First-principles data

La2Zn5Sn [Cmcm], r2SCAN structure, axes a < c < b by HSE06 + Boltzmann transport with a constant relaxation time (remark: the same calculation in r2SCAN missed its lab check on Hall coefficients for a constant mean free path; the mean Hall coefficient's sign depends on the scattering that is assumed; so anisotropic that a polycrystal's value can lie far from the mean) -> ordinary Hall effect (OHE) coefficient in a weak a-axis magnetic field at 295 K (negative for electrons) -5.29 ×10⁻¹⁰ m³/C, ordinary R_H (B ∥ b, B → 0, 295 K) 2.27 ×10⁻¹⁰ m³/C, normal Hall coefficient at 295 K in a weak magnetic field parallel to c (negative for n-type conduction) 8.62 ×10⁻¹⁰ m³/C, orientationally averaged weak-field ordinary Hall coefficient at 295 K 1.87 ×10⁻¹⁰ m³/C
LaNiBN [P4/nmm], r2SCAN structure by PBEsol + Boltzmann transport with a constant relaxation time (remark: the same calculation in r2SCAN missed its lab check on Hall coefficients for a constant mean free path) -> ordinary Hall effect (OHE) coefficient in a weak a-axis magnetic field at 295 K (negative for electrons) -2.12 ×10⁻¹⁰ m³/C, normal Hall coefficient at 295 K in a weak magnetic field parallel to c (negative for n-type conduction) -0.686 ×10⁻¹⁰ m³/C, orientationally averaged weak-field ordinary Hall coefficient at 295 K -1.64 ×10⁻¹⁰ m³/C
orthorhombic CaNiGe2 [Cmcm], r2SCAN structure, axes c < a < b by r²SCAN+SOC + Boltzmann transport with a constant relaxation time (remark: the same calculation in r2SCAN missed its lab check on Hall coefficients for a constant mean free path; a component's sign depends on the scattering that is assumed) -> ordinary Hall effect (OHE) coefficient in a weak a-axis magnetic field at 295 K (negative for electrons) 2.71 ×10⁻¹⁰ m³/C, ordinary R_H (B ∥ b, B → 0, 295 K) 0.240 ×10⁻¹⁰ m³/C, normal Hall coefficient at 295 K in a weak magnetic field parallel to c (negative for n-type conduction) 1.14 ×10⁻¹⁰ m³/C, orientationally averaged weak-field ordinary Hall coefficient at 295 K 1.36 ×10⁻¹⁰ m³/C
PuNi3-type YIr3, r2SCAN structure by LAK + Boltzmann transport with a constant mean free path (remark: the same calculation in r2SCAN missed its lab check) -> ordinary Hall effect (OHE) coefficient in a weak a-axis magnetic field at 295 K (negative for electrons) 1.17 ×10⁻¹⁰ m³/C, normal Hall coefficient at 295 K in a weak magnetic field parallel to c (negative for n-type conduction) 1.97 ×10⁻¹⁰ m³/C, orientationally averaged weak-field ordinary Hall coefficient at 295 K 1.43 ×10⁻¹⁰ m³/C
SrHg2 [Imma], r2SCAN structure, axes a < b < c by r²SCAN + Boltzmann transport with a constant mean free path (remark: this method missed its lab check; a component's sign depends on the scattering that is assumed) -> ordinary Hall effect (OHE) coefficient in a weak a-axis magnetic field at 295 K (negative for electrons) -0.245 ×10⁻¹⁰ m³/C, ordinary R_H (B ∥ b, B → 0, 295 K) 8.86 ×10⁻¹⁰ m³/C, normal Hall coefficient at 295 K in a weak magnetic field parallel to c (negative for n-type conduction) -0.712 ×10⁻¹⁰ m³/C, orientationally averaged weak-field ordinary Hall coefficient at 295 K 2.63 ×10⁻¹⁰ m³/C
orthorhombic HfPtSi [Pnma], r2SCAN structure, axes b < a < c by r²SCAN + Boltzmann transport with a constant relaxation time (remark: this method missed its lab check on Hall coefficients for a constant mean free path; its Fermi surface is small, so slight doping could change this greatly; the mean Hall coefficient's sign depends on the scattering that is assumed) -> ordinary Hall effect (OHE) coefficient in a weak a-axis magnetic field at 295 K (negative for electrons) -125 ×10⁻¹⁰ m³/C, ordinary R_H (B ∥ b, B → 0, 295 K) 53.6 ×10⁻¹⁰ m³/C, normal Hall coefficient at 295 K in a weak magnetic field parallel to c (negative for n-type conduction) 27.8 ×10⁻¹⁰ m³/C, orientationally averaged weak-field ordinary Hall coefficient at 295 K -14.4 ×10⁻¹⁰ m³/C
hexagonal La5RuPb3 [P63/mcm], r2SCAN structure by PBEsol + Boltzmann transport with a constant relaxation time (remark: the same calculation in r2SCAN missed its lab check on Hall coefficients for a constant mean free path; the mean Hall coefficient's sign depends on the scattering that is assumed; so anisotropic that a polycrystal's value can lie far from the mean) -> ordinary Hall effect (OHE) coefficient in a weak a-axis magnetic field at 295 K (negative for electrons) 2.11 ×10⁻¹⁰ m³/C, normal Hall coefficient at 295 K in a weak magnetic field parallel to c (negative for n-type conduction) 5.87 ×10⁻¹⁰ m³/C, orientationally averaged weak-field ordinary Hall coefficient at 295 K 3.36 ×10⁻¹⁰ m³/C
hexagonal CaHgSn [P63mc], r2SCAN structure by LAK + Boltzmann transport with a constant relaxation time (remark: the same calculation in r2SCAN missed its lab check on Hall coefficients for a constant mean free path; a component's sign depends on the scattering that is assumed; so anisotropic that a polycrystal's value can lie far from the mean) -> ordinary Hall effect (OHE) coefficient in a weak a-axis magnetic field at 295 K (negative for electrons) 41.4 ×10⁻¹⁰ m³/C, normal Hall coefficient at 295 K in a weak magnetic field parallel to c (negative for n-type conduction) -11.5 ×10⁻¹⁰ m³/C, orientationally averaged weak-field ordinary Hall coefficient at 295 K 23.8 ×10⁻¹⁰ m³/C